Simulation summary

Q: What does r2SCAN+rVV10 give for the reaction O-H* + Ge2H6 → O-GeH3* + GeH4 on amorphous HfO2 with 6.7×10¹⁴ OH/cm² (1.19 nm² supercell) (remark: not checked against measurements; one patch of a glass that a learned potential made)?
A: The reaction energy from the separated reactants to the adsorbed products is -0.43 eV, the reaction energy from the separated reactants to the separated products is 0.00 eV and the E_des of the gaseous product is 0.43 eV.